Calculated properties

optB88-vdW//rev-vdW-DF2 run on Ir(Me-amd)(CO)₂* → Ir(CH₃NC(CH₃)NCH₂)(CO)₂* + H* over Ir(111) at 23.0 preadsorbed B per nm², 1.61 nm² cell, Me-amd: N,N'-dimethylacetamidinate (remark: the same calculation in rev-vdW-DF2 missed its lab check on clean surfaces' barriers; the surface itself rearranges; the layer rearranges into a lower form than its reference; the search may have missed a lower arrangement of the layer) finished: energy of the activated complex relative to the reactant in the gas phase = -1.90 eV
a collision-limit estimate on CCSD(T)//PBE0-D3(BJ) run on gas-phase reaction W(O)Me4 → W(O)Me3 + Me (remark: not checked against measurements) finished: upper limit of log10 k∞ (k∞ in s⁻¹) at 200 °C = -1.7, upper limit of log10 k∞ (k∞ in s⁻¹) at 300 °C = 1.9, upper limit of log10 k∞ (k∞ in s⁻¹) at 400 °C = 4.4
ωB97M-V//ωB97X-D3(BJ) run on the gas-phase protolysis ScCl3 + PH3 → Sc(PH2)Cl2 + HCl (remark: this method missed its lab check on transition metals' reaction enthalpies) finished: enthalpy of reaction at 298 K = 156.7 kJ/mol, reaction Gibbs free energy (T = 100 °C, p = 1 bar) = 149.1 kJ/mol, reaction Gibbs free energy (T = 200 °C, p = 1 bar) = 147.0 kJ/mol, reaction Gibbs free energy (T = 300 °C, p = 1 bar) = 144.7 kJ/mol, reaction Gibbs free energy (T = 400 °C, p = 1 bar) = 142.3 kJ/mol
HSE run on regular C-C bond with 2 added H atoms near the SiO₂/4H-SiC polar-face interface, model 4, 1.1 Å into the 4H-SiC from interface 1, the Si face, (0001), of 4H-SiC against SiO2 (remark: one site in one model) finished: largest atomic Hirshfeld spin population, on C, charge state +1 = 0.48 Bohr magnetons
r²SCAN run on diniobium nitride in P-31m, No. 162, carbon diffusing interstitially, at rest C takes a site of N and pushes that atom out, at the highest saddle for diffusion within the (001) plane, C next to 6 Nb finished: lower vibrational energy ħω of C perpendicular to the migration path (host atoms fixed) = 47 meV, vibrational quantum of C for the higher of two modes orthogonal to the reaction coordinate (rigid host) = 117 meV
transition-state theory on r²SCAN+rVV10 run on a-SiO₂ slab with a surface OH concentration of 4.1 per nm², reaction O-H* + O-B(OiPr)2* → (O)2B(OiPr)* + iPrOH (later ligand exchange; following O-H* + B(OiPr)3 → O-B(OiPr)2* + iPrOH; the grafted B is bonded to one O of the surface), 1.45 nm² cell (remark: this method missed its lab check on barriers; one patch of a glass that a learned potential made; the products lie above the transition state) finished: log₁₀(k/s⁻¹) for barrier crossing at 100 °C = 2.3, log₁₀(k/s⁻¹) for barrier crossing at 200 °C = 4.4, log₁₀(k/s⁻¹) for barrier crossing at 300 °C = 5.7, log₁₀(k/s⁻¹) for barrier crossing at 400 °C = 6.7
r²SCAN run on ferroelectric orthorhombic hafnium oxide, pair made of interstitial hydrogen and a hafnium vacancy, charge -1, C1 symmetry, local vibrational mode: the 2nd highest of 3, a bend or wag of H across its bond to O finished: harmonic wavenumber = 1032 cm^-1, harmonic wavenumber after ¹⁶O → ¹⁸O isotopic substitution of one oxygen atom 0.98 Å from the defect's hydrogen = 1029 cm^-1
r²SCAN run on a-GaZnO (Ga:Zn = 5:1), O atom (bonded to 3 Ga; 2.75 Å from the defect) at an O vacancy holding two H (charge +2; as one H on metal and a hydroxyl; the missing O was bonded to 3 Ga; nearest metals Ga at 1.6 Å, Ga at 2.6 Å, Ga at 3.0 Å, Ga at 3.3 Å and Ga at 3.3 Å) (remark: not checked against measurements; a learned potential made the glass; without the cell's charged background, about 0.2 eV higher per unit of positive charge; with the core hole its sign may differ) finished: initial-state contribution to the O 1s binding energy shift from the average over O atoms in the defect-free film = 0.58 eV, defect-induced initial-state shift in the O 1s binding energy of the same atom = 0.25 eV
PBEsol on rescaled r²SCAN geometries run on WSi2 in I4/mmm, N trapped at a vacancy of Si, N next to 1 Si and 4 W, including the vacancy's formation, N taken from NH3 with release of H2, removed Si referred to the pure element (remark: not checked against measurements; vacancy energies converge slowly with the cell's size in this crystal) finished: solution energy without ZPE correction = 4.55 eV, E_sol incl. r2SCAN ZPE = 4.12 eV
r²SCAN+rVV10 with HSE06 band edges run on Al1 Ga1 Sb2 in P-4m2, No. 115, potassium at the gallium position, an ordered alloy, in the growth that favours it most, with chemical potentials relative to the elements of -1.19 eV for K and -0.34 eV for Ga (remark: not converged with the cell's size; not checked against measurements) finished: defect formation energy of the 0 charge state for EF at the valence band edge = 3.12 eV, defect formation energy of the -1 charge state for EF at the valence band edge = 3.81 eV, defect formation energy of the -2 charge state for EF at the valence band edge = 4.24 eV, formation energy with the Fermi level at midgap = 3.12 eV
ωB97M-V/C-PCM//B3LYP-D4 run on HBr + AlCl₂(PH₂)(H₂O) → PH₃ + AlBrCl₂(H₂O) (in water), undissociated molecules at 1 mol/L in pure water, no explicit solvent (remark: checked against only a few measurements) finished: reaction Gibbs energy ΔrG at 25 °C = -114.1 kJ/mol
PBEsol on r²SCAN geometries run on extra iridium atom in H-free silicon oxycarbide glass containing 9% C, charge +2, Fermi level at mid-gap, mean over cells' lowest sites (remark: not checked against measurements; the glass is a bond-switching model) finished: dissolution energy relative to bulk Ir = 5.97 eV, solution energy (atomic Ir reference) = -2.41 eV
HSE06 on r²SCAN geometries run on a-InGaO (In:Ga = 1:5), Ga atom (bonded to 4 O; 3.30 Å from the defect) at an O vacancy (charge 0; the missing O was bonded to 4 Ga; nearest metals Ga at 1.5 Å, Ga at 2.0 Å, Ga at 2.3 Å, Ga at 2.4 Å and Ga at 3.3 Å) (remark: such values missed their lab check; a learned potential made the glass) finished: ⁷¹Ga quadrupole coupling constant (C_Q) = 27.9 MHz
r²SCAN ΔSCF run on amorphous In-Zn oxide (In:Zn = 1:2), O atom (of those within 4 Å) whose 1s level changes most at interstitial H (charge -1) (remark: not checked against measurements; a learned potential made the glass; some sites may ionize in a larger cell; some sites aren't minima in HSE06; some sites include a lasting rearrangement of the glass; most sites probably have a lower form) finished: O 1s ΔBE spread (1σ over 28 sites) = 0.37 eV
r²SCAN run on amorphous In-Ga-Zn-O (In:Ga:Zn = 2:3:1), O atom (bonded to 1 In and 2 Ga; 3.68 Å from the defect) at an O vacancy (charge +2; the missing O was bonded to 2 In, 1 Ga and 1 Zn; nearest metals In at 2.3 Å, Zn at 2.3 Å, In at 2.9 Å, Ga at 2.9 Å and Ga at 3.4 Å) (remark: such values missed their lab check; a learned potential made the glass) finished: ¹⁷O quadrupolar coupling constant C_Q = 4.27 MHz, quadrupole asymmetry parameter η = 0.57
harmonic transition-state theory on optB88-vdW//rev-vdW-DF2 run on dissociation of adsorbed HCOOH into adsorbed HCOO and H on the Ru(0001) surface precovered with 1.9 MeCp ligands per nm², 1.59 nm² cell (remark: the same calculation in rev-vdW-DF2 missed its lab check on clean surfaces' barriers) finished: log10 of the forward rate constant in s⁻¹ at 200 °C = 12.0, log10 of the forward rate constant in s⁻¹ at 300 °C = 12.2, log10 of the forward rate constant in s⁻¹ at 400 °C = 12.4, log10 of the reverse reaction rate per site in s⁻¹ at unit coverages and 300 °C = 0.3
r²SCAN molecular dynamics run on fluorinated anatase TiO2(101), with 5.2 terminal F and 5.2 bridging F per nm², recoil ejection of TiF from the surface, kick along the outward normal to the group TiF as a whole with ligands that it shared with its neighbours, which has 5 Ti-O and 1 F-Ti bonds to the surface and whose Ti lies 2.80 Å below the highest atom, 1.16 nm² cell at 0 K, one trajectory after a recoil of 24.8 eV, the departing fragment being the kicked atoms with any ligands that hung on them, less any that have broken away finished: normal kinetic energy of the departing fragment at 58.51 fs = 4.57 eV, normal kinetic energy of the departing fragment at 73.94 fs = 3.94 eV, normal kinetic energy of the departing fragment at 89.27 fs = 2.58 eV, normal kinetic energy of the departing fragment at 109.56 fs = 1.90 eV, normal kinetic energy of the departing fragment at 130.07 fs = 2.29 eV
LAK on r²SCAN geometries run on a-GaZnO (Ga:Zn = 2:1), Ga atom (bonded to 4 O; 3.59 Å from the defect) at interstitial H (charge -1; as a hydroxyl; nearest metals Ga at 2.4 Å, Zn at 2.7 Å, Ga at 2.7 Å, Ga at 3.0 Å and Zn at 3.1 Å) (remark: such values missed their lab check; a learned potential made the glass; metals trap two of the electrons) finished: ⁷¹Ga quadrupole coupling constant (C_Q) = 11.3 MHz
HSE run on gallium nitride, pair made of phosphorus at the nitrogen position and fluorine at the nitrogen position, charge +1, spin 1/2, about C1 symmetry, nucleus: N with 4 Ga at 1.92 to 1.96 Å, 3.43 Å from the atom with the most spin, mean of 2 alike (remark: this charge is never the stable one) finished: isotropic hyperfine parameter A_iso of ¹⁴N = 19.1 MHz, axial part b of the ¹⁴N hyperfine interaction (A∥ = a_iso + 2b) = 2.84 MHz, integrated spin magnetization in the atom's Voronoi volume = 0.061 electrons, s-orbital spin population in the atom's PAW sphere = 0.007 electrons, site-projected net spin of p character (PAW sphere) = 0.036 electrons
HSE06 on r²SCAN+rVV10 geometries run on CdI₂-type ZnBr₂ on PtSe₂ in antiparallel AbC AcB stacking, sites lettered from the bottom, anions in capitals, strained to a common lattice (remark: not checked against measurements) finished: valence band edge Ev at the zone centre relative to the vacuum above the top surface = -5.949 eV, wavefunction weight on layer 1 from the bottom at the valence band edge Ev = 100 %, wavefunction weight on layer 2 from the bottom at the valence band edge Ev = 0.00 %, EC − E_vac (vacuum above, CBM at k = Γ + 0.44(M − Γ)) = -3.993 eV, contribution of layer 1 from the bottom to the conduction band minimum = 98 %, contribution of layer 2 from the bottom to the conduction band minimum = 2 %
r²SCAN run on amorphous In-Ga-Zn oxide (In:Ga:Zn = 2:1:3), Zn atom (bonded to 4 O; 2.92 Å from the defect) at an O vacancy holding one H (charge +1; as H on metal; the missing O was bonded to 2 In, 1 Ga and 1 Zn; nearest metals Ga at 1.7 Å, In at 2.2 Å, In at 2.5 Å, Zn at 2.5 Å and Ga at 3.2 Å) (remark: such values missed their lab check; a learned potential made the glass) finished: ⁶⁷Zn quadrupolar coupling constant C_Q = -20.2 MHz, quadrupole asymmetry parameter η = 0.54
r²SCAN run on regular Ge-Ge bond + 2 H, GeO₂/Ge(001) interface, model 2, 0.0 Å into the Ge from interface 1 (remark: one site in one model; the defect moves or rebonds away from this site; this method missed its lab check) finished: O–H interatomic distance, q = 0 = 0.980 Å, ωe of the O-H stretch, charge state 0 = 3430 cm^-1, anharmonic O-H stretch wavenumber, charge state 0 = 3154 cm^-1, harmonic ω(O-D) at charge state 0 = 2497 cm^-1, anharmonic stretch wavenumber of the O-D bond, charge 0 = 2352 cm^-1
r²SCAN+rVV10 run on unpassivated, adsorbate-free Ge(001) surface, 2×1, reaction InCl3(g) → InCl2* + Cl* (dissociative adsorption; the two halves go to neighbouring atoms of two dimers in one row) at whichever two nearby dimer atoms give the lowest path (bare Ge and bare Ge), 2.56 nm² cell (remark: this method missed its lab check on barriers; a lower path may exist; a state with two lone dangling bonds may have a lower, spin-polarized form; the saddle may be that of another motion) finished: activation energy from the adsorbed state = 0.50 eV, ETS relative to separated reactants = -2.24 eV
HSE06 ΔSCF on r²SCAN+rVV10 geometries run on hydroxylated rutile SnO2(110), with 4.7 terminal OH and 4.7 bridging OH per nm², surface Sn atom (bonded to 5 O, and to O of the adsorbate; 1.9 Å below the adsorbate-free surface's top heavy atom) beside the adsorbed product of the step OH* + EtOH → OEt* + H2O, coverage 0.78 per nm² (remark: its lab check passed, but had no case like this; the product may have lower forms) finished: Sn 3d5/2 core-level shift with respect to the substrate line = 0.00 eV